First-principles data

HfSn$_{2}$GeO$_{8}$ in Pmmm, #47 by r2SCAN+rVV10 -> orientationally averaged effective hole mass (harmonic average) 1.780 mₑ
ScSeCl in F-43m, #216 by rSCAN -> enthalpy of formation -1.86 eV per atom
Sr$_{2}$AgMg in P4/mmm, #123 by r2SCAN -> density of electronic states g(E) within roughly 0.2 eV on either side of the Fermi level 0.854 states/eV per atom, direction-averaged ω$_{p}$ 4.597 eV, free-carrier plasma energy in the ab plane 4.719 eV, product of resistivity and electron mean free path, averaged over directions 14.89 10⁻¹⁶ Ω m², resistivity–mean free path product in the basal plane 14.27 10⁻¹⁶ Ω m², ρλ figure of merit for c-axis transport 16.31 10⁻¹⁶ Ω m²
chalcopyrite AgTlSe$_{2}$ by LDA -> isotropic shear modulus μ (Hill approximation) 13.70 GPa, Young's modulus E in the Hill approximation 37.94 GPa, C$_{11}$ 64.67 GPa, C$_{12}$ 50.37 GPa, C$_{13}$ 49.99 GPa, C$_{33}$ 65.53 GPa
MoFe5 in C2/m, on the lattice of MoCr5 by r2SCAN (remark: doubtful; without LO-TO splitting) -> highest Γ-point phonon frequency 312 cm^-1
Ti3CoPt2Ge3 in R32 by HSE06 -> v$_{t}$ (polycrystal) 2.901 km s⁻¹, θ$_{D}$^el 395.7 K
InAlSTe in Pm, #6, biaxial ε$_{∥}$ = -0.5%, (001) plane by PBEsol -> unit cell dimension a 4.665 Å, b lattice parameter 4.019 Å, unit-cell edge length c 10.80 Å, D$_{calc}$ 4.943 g/cm^3, mean nearest-neighbour distance 2.546 Å, distance from aluminum to the closest atom in its first coordination shell 2.305 Å
W$_{2}$TiS$_{5}$Te in Cm, #8 by PBEsol+DMFT -> largest local d moment surviving at long times in the paramagnet 0.040 Bohr magnetons, maximum instantaneous local moment of a d shell 1.511 Bohr magnetons